Simulation summary

Q: What does PET-OMat-S (machine-learned potential) give for La₄Ga₂N₅ (C2/m)?
A: The isotropic shear modulus μ (Hill approximation) is 35.80 GPa, the E_Hill is 94.82 GPa, the Poisson's ratio (Voigt–Reuss–Hill average) is 0.325, the longitudinal sound velocity v_l (polycrystalline) is 4.629 km/s, the transverse sound velocity v_t of the polycrystalline aggregate is 2.359 km/s and the Θ_D (elastic) is 300.5 K.

Q: What does MACE-MPA-0 (machine-learned potential) give for antiperovskite CdCNi3 (Pm-3m)?
A: The isotropic shear modulus μ (Hill approximation) is 64.13 GPa, the E_Hill is 171.4 GPa, the elastic constant C11 is 275.4 GPa, the elastic constant C12 is 123.8 GPa and the elastic constant C44 is 57.35 GPa.

Q: What does MACE-MPA-0+D3(BJ) (machine-learned potential) give for ordered Hf₀.₆Zr₀.₄Se₂ (P3̄m1)?
A: The isotropic shear modulus μ (Hill approximation) is 24.78 GPa, the E_Hill is 58.55 GPa, the elastic constant C11 is 111.7 GPa, the elastic constant C12 is 13.76 GPa, the elastic constant C13 is 5.35 GPa and the elastic constant C33 is 39.16 GPa.

Task: estimate the PET-MAD-S 1.6 (machine-learned potential) result for zinc blende GaBi.
Answer: isotropic shear modulus μ (Hill approximation) 23.97 GPa, E_Hill 60.63 GPa, elastic constant C11 64.15 GPa, elastic constant C12 32.35 GPa, elastic constant C44 31.56 GPa and Poisson's ratio (Voigt–Reuss–Hill average) 0.265